Computed values

Calculations on a neutral Cu interstitial in monoclinic Al4GaN8Sc3 [Cm] (periodic cell with 32 atoms) with HSE06 yield a computed widest gap near the Fermi level of 2.924 eV and a computed gap between filled and empty levels of 0.000 eV.